| crystal | symmetry | theory | result |
|---|---|---|---|
| ZrNi2Ga2 | P4/nmm | r2SCAN meta-GGA | electric field gradient V_zz at Zr 5.88 ×10²¹ V/m²; asymmetry parameter of the electric field gradient at Zr 0.00; magnitude of the Zr quadrupole coupling constant 25.0 MHz; highest Zr NQR frequency 7.51 MHz |
| Y2MgIr4Sn3 | P-4m2 | r2SCAN meta-GGA | electric field gradient V_zz at Y 3.86 ×10²¹ V/m²; asymmetry parameter of the electric field gradient at Y 0.04; electric field gradient V_zz at Mg -0.61 ×10²¹ V/m²; asymmetry parameter of the electric field gradient at Mg 0.00; magnitude of the Mg quadrupole coupling constant 2.93 MHz; highest Mg NQR frequency 0.878 MHz |
| KNaMoO2F4 | P4/nmm | r2SCAN meta-GGA | electric field gradient V_zz at K 0.94 ×10²¹ V/m²; asymmetry parameter of the electric field gradient at K 0.00; magnitude of the K quadrupole coupling constant 1.37 MHz; highest K NQR frequency 0.683 MHz; electric field gradient V_zz at Na -1.07 ×10²¹ V/m²; asymmetry parameter of the electric field gradient at Na 0.00 |
| Tl4Y3BiS8 | R-3m | r²SCAN+rVV10 | electric field gradient V_zz at Y 1.75 ×10²¹ V/m²; asymmetry parameter of the electric field gradient at Y 0.37; electric field gradient V_zz at Bi -3.99 ×10²¹ V/m²; asymmetry parameter of the electric field gradient at Bi 0.00; magnitude of the Bi quadrupole coupling constant 40.8 MHz; highest Bi NQR frequency 6.79 MHz |
| skutterudite-type nickel triphosphide | - | r2SCAN meta-GGA | electric field gradient V_zz at Ni -1.24 ×10²¹ V/m²; asymmetry parameter of the electric field gradient at Ni 0.00; magnitude of the Ni quadrupole coupling constant 4.85 MHz; highest Ni NQR frequency 2.43 MHz; electric field gradient V_zz at P 4.26 ×10²¹ V/m²; asymmetry parameter of the electric field gradient at P 0.61 |
| Sr2CuNSe | P4/mmm | r2SCAN meta-GGA | electric field gradient V_zz at Se -8.39 ×10²¹ V/m²; asymmetry parameter of the electric field gradient at Se 0.00 |
| MgIrGe | P4/nmm | r2SCAN meta-GGA | electric field gradient V_zz at Mg -1.49 ×10²¹ V/m²; asymmetry parameter of the electric field gradient at Mg 0.00; magnitude of the Mg quadrupole coupling constant 7.18 MHz; highest Mg NQR frequency 2.15 MHz; electric field gradient V_zz at Ge -6.78 ×10²¹ V/m²; asymmetry parameter of the electric field gradient at Ge 0.00 |
| thortveitite-type scandium disilicate | - | r2SCAN meta-GGA | electric field gradient V_zz at Sc 3.87 ×10²¹ V/m²; asymmetry parameter of the electric field gradient at Sc 0.50; magnitude of the Sc quadrupole coupling constant 20.6 MHz; highest Sc NQR frequency 4.30 MHz; electric field gradient V_zz at Si 1.96 ×10²¹ V/m²; asymmetry parameter of the electric field gradient at Si 0.35 |
| Th6RuSn2 | P-62m | r2SCAN meta-GGA | electric field gradient V_zz at Ru 6.93 ×10²¹ V/m²; asymmetry parameter of the electric field gradient at Ru 0.00; magnitude of the Ru quadrupole coupling constant 77.0 MHz; highest Ru NQR frequency 23.1 MHz; electric field gradient V_zz at Sn 4.11 ×10²¹ V/m²; asymmetry parameter of the electric field gradient at Sn 0.00 |
| La4FeO8 | Cmmm | r²SCAN+U | electric field gradient V_zz at Fe 10.7 ×10²¹ V/m²; asymmetry parameter of the electric field gradient at Fe 0.05 |
| CuCoMnO4 | C2221 | r²SCAN+U | electric field gradient V_zz at Cu -20.4 ×10²¹ V/m²; asymmetry parameter of the electric field gradient at Cu 0.18; magnitude of the Cu quadrupole coupling constant 109 MHz; highest Cu NQR frequency 54.7 MHz; electric field gradient V_zz at Mn 1.92 ×10²¹ V/m²; asymmetry parameter of the electric field gradient at Mn 0.97 |
| Ti6VGa5 | P2/m | r2SCAN meta-GGA | electric field gradient V_zz at V -1.45 ×10²¹ V/m²; asymmetry parameter of the electric field gradient at V 0.88; magnitude of the V quadrupole coupling constant 1.82 MHz; highest V NQR frequency 0.359 MHz |
| Cu3GeO4 | I-42m | r²SCAN+U | electric field gradient V_zz at Ge 2.18 ×10²¹ V/m²; asymmetry parameter of the electric field gradient at Ge 0.00; magnitude of the Ge quadrupole coupling constant 10.4 MHz; highest Ge NQR frequency 1.73 MHz; electric field gradient V_zz at O 6.69 ×10²¹ V/m²; asymmetry parameter of the electric field gradient at O 0.65 |
| YAg5Al7 | Imm2 | r2SCAN meta-GGA | electric field gradient V_zz at Y -1.06 ×10²¹ V/m²; asymmetry parameter of the electric field gradient at Y 0.83 |
| Na3Eu3Bi2Sb | P-62m | r²SCAN+rVV10 | electric field gradient V_zz at Sb -7.28 ×10²¹ V/m²; asymmetry parameter of the electric field gradient at Sb 0.00; magnitude of the Sb quadrupole coupling constant 95.6 MHz; highest Sb NQR frequency 28.7 MHz |
| K2FeSe2 | Ibam | r²SCAN+rVV10 | electric field gradient V_zz at Se -5.62 ×10²¹ V/m²; asymmetry parameter of the electric field gradient at Se 0.13 |
| Y8InS4 | I4/m | r²SCAN+rVV10 | electric field gradient V_zz at In 2.66 ×10²¹ V/m²; asymmetry parameter of the electric field gradient at In 0.00; magnitude of the In quadrupole coupling constant 49.6 MHz; highest In NQR frequency 8.26 MHz; electric field gradient V_zz at S 0.78 ×10²¹ V/m²; asymmetry parameter of the electric field gradient at S 0.00 |
| RhPS4 | P-1 | r²SCAN+rVV10 | electric field gradient V_zz at Rh -4.00 ×10²¹ V/m²; asymmetry parameter of the electric field gradient at Rh 0.22; electric field gradient V_zz at P -3.79 ×10²¹ V/m²; asymmetry parameter of the electric field gradient at P 0.34 |
| NaSn2VBr8 | P2/m | r²SCAN+U+rVV10 | electric field gradient V_zz at Na 0.80 ×10²¹ V/m²; asymmetry parameter of the electric field gradient at Na 0.62; magnitude of the Na quadrupole coupling constant 2.01 MHz; highest Na NQR frequency 1.07 MHz; electric field gradient V_zz at Sn -3.98 ×10²¹ V/m²; asymmetry parameter of the electric field gradient at Sn 0.29 |
| Ba2ZrWO6 | I4/mmm | r²SCAN+U | electric field gradient V_zz at Ba 2.15 ×10²¹ V/m²; asymmetry parameter of the electric field gradient at Ba 0.00; magnitude of the Ba quadrupole coupling constant 12.3 MHz; highest Ba NQR frequency 6.13 MHz; electric field gradient V_zz at Zr -2.77 ×10²¹ V/m²; asymmetry parameter of the electric field gradient at Zr 0.00 |
| ordered Hf0.5Zr1.5Bi | Cmmm | r2SCAN meta-GGA | electric field gradient V_zz at Hf -17.7 ×10²¹ V/m²; asymmetry parameter of the electric field gradient at Hf 0.09; magnitude of the Hf quadrupole coupling constant 1445 MHz; highest Hf NQR frequency 309 MHz; electric field gradient V_zz at Bi 21.4 ×10²¹ V/m²; asymmetry parameter of the electric field gradient at Bi 0.82 |
| Ti3TaGa2C2 | P3m1 | r2SCAN meta-GGA | electric field gradient V_zz at Ta 7.31 ×10²¹ V/m²; asymmetry parameter of the electric field gradient at Ta 0.00; magnitude of the Ta quadrupole coupling constant 561 MHz; highest Ta NQR frequency 120 MHz |
| LiGaZrCl6 | P-31c | r²SCAN+rVV10 | electric field gradient V_zz at Li -0.008 ×10²¹ V/m²; asymmetry parameter of the electric field gradient at Li 0.00; magnitude of the Li quadrupole coupling constant 0.0077 MHz; highest Li NQR frequency 0.0038 MHz; electric field gradient V_zz at Ga -0.27 ×10²¹ V/m²; asymmetry parameter of the electric field gradient at Ga 0.00 |
| CuFeSe2 | P-42m | r2SCAN meta-GGA | electric field gradient V_zz at Fe 2.33 ×10²¹ V/m²; asymmetry parameter of the electric field gradient at Fe 0.19; electric field gradient V_zz at Se 5.16 ×10²¹ V/m²; asymmetry parameter of the electric field gradient at Se 0.74 |